[r²SCAN molecular dynamics] adsorbate-free TiC(100), recoil ejection of C from the surface, kick along the outward normal to the C atom, which has 5 C-Ti bonds to the surface and is outermost, 0.75 nm² cell at 0 K, one trajectory after a recoil of 9.722 eV: attractive force drawing C back to the surface after 4.38 fs = 3.14 eV/Å, attractive force drawing C back to the surface after 9.17 fs = 4.91 eV/Å, attractive force drawing C back to the surface after 13.88 fs = 3.55 eV/Å, attractive force drawing C back to the surface after 20.71 fs = 2.21 eV/Å, attractive force drawing C back to the surface after 28.97 fs = 1.73 eV/Å, attractive force drawing C back to the surface after 37.34 fs = 1.27 eV/Å
[r²SCAN molecular dynamics] bare 4H-SiC(11-20), recoil ejection of C from the surface, kick along the outward normal to the C atom, which has 3 C-Si bonds to the surface and is outermost, 1.07 nm² cell at 0 K, one trajectory after a recoil of 10.97 eV: attractive force drawing C back to the surface after 55.41 fs = 0.47 eV/Å